PBEsol gives the SnCuZr(11-20) surface (space group #186) (4.4 Å film) a work function of 4.29 eV.
r2SCAN gives the IrRu(10-10) surface (space group #164) (4.7 Å film) a work function of 5.21 eV.
WC gives the Al2Ag2Ba(100) surface (space group #129) (9.2 Å film) a work function of 2.90 eV.
PBEsol predicts that the RhLaBa2(101) surface (space group #129) (12.0 Å film) has a work function of 2.46 eV.
TASK gives the NbSr2O4(100) surface (space group #139) (4.0 Å film) (remark: doubtful) a work function of 2.25 eV.
HSE06 gives the (11-20) surface of InVSe2 (space group P-6m2) (9.8 Å film) a work function of 4.73 eV.
r2SCAN+SOC gives the AuBa2Si(11-20) surface (space group #160) (8.9 Å film) a work function of 2.40 eV.
PBEsol predicts that a slab model of the (001) surface of CoTi2 (about 10 Å thick ({100} on the underlying cubic axes)) has a work function of 4.24 eV.
mBEEF predicts that the ZrScGe4(010) surface (space group #38) (7.6 Å film) has a work function of 4.45 eV.
r2SCAN predicts that a slab model of the (110) surface of Co2Ir3W (about 8 Å thick (on the ordered crystal's own axes), with Cu for the outermost Co) (remark: doubtful) has a work function of 4.83 eV.
PBEsol gives the (110) surface of MgSc2Pd3 (space group P4/mmm) (9.3 Å film) a work function of 3.83 eV.
HSE06 predicts that the Ga2BaSi2(110) surface (space group #63) (11.9 Å film) has a work function of 3.00 eV.
r2SCAN+SOC gives the IrLaGeN(100) surface (space group #129) (12.1 Å film) a work function of 3.19 eV.
r2SCAN predicts that the Ni2Ir(001) surface (space group #139) (20.6 Å film) has a work function of 4.83 eV.
LDA gives the (110) surface of ZrRuIrAl (space group F-43m) (4.4 Å film) a work function of 4.49 eV.
PBEsol predicts that the GaIr2W(110) surface (space group #123) (6.0 Å film) has a work function of 4.92 eV.
r2SCAN predicts that the (001) surface of BaPt4B4 (space group I4/m) (5.3 Å film) has a work function of 4.09 eV.
HSE06 gives the Sn3AuSb(001) surface (space group #14) (12.0 Å film) a work function of 4.08 eV.
r2SCAN predicts that the PdTi5(110) surface (space group #123) (6.1 Å film) has a work function of 3.94 eV.
HSE06 predicts that the (010) surface of Ba3Sr2Pd (space group Immm) (9.3 Å film) has a work function of 2.42 eV.
HSE06 predicts that the Nb3Ta10(010) surface (space group #2) (5.4 Å film) has a work function of 3.81 eV.
r2SCAN gives the ordered Ba0.8Sr0.2Zn(110) surface (space group #123) (11.2 Å film) a work function of 2.53 eV.
r2SCAN predicts that the (001) surface of FeCo2Al8 (space group Immm) (15.9 Å film) (remark: not the ground state; doubtful) has a work function of 4.54 eV.
r2SCAN+SOC gives the W3Zr3N4(100) surface (space group #5) (11.8 Å film) a work function of 3.35 eV.